{"formula": "monoclinic Sr3Al2As4", "sg": "C2/c", "case": "at 0.5 GPa", "xc": "LMBJ", "theoretical E_g^dir [eV]": 1.737}
{"formula": "cubic BaSnF6", "sg": "Fm-3m", "xc": "AM05", "theoretical E_g^dir [eV]": 5.984}
{"formula": "monoclinic ordered Na1.5Li0.5SrO2", "sg": "Cm", "xc": "hybrid DFT (HSE06)", "theoretical E_g^dir [eV]": 4.396}
{"formula": "triclinic CsSnGaF6", "sg": "P1", "case": "-2.4% uniaxial strain along [001]", "xc": "DFT (r2SCAN)", "remark": "doubtful", "theoretical E_g^dir [eV]": 5.330}